Simulation summary

[DFT-PBE] Mn2Rh4AlSi (P4/mmm): maximum local magnetic moment = 3.62 μB, magnetic polarization J = 0.97 T, absolute DOS spin polarization at EF = 64 %, min(E_non-FM) − EFM = 41 meV per magnetic atom
[r2SCAN+rVV10] LaGdI5Br (P1): density ρ = 4.76 g cm⁻³, formation energy with respect to competing phases = 47 meV per atom, atomisation energy per atom = 3.88 eV/atom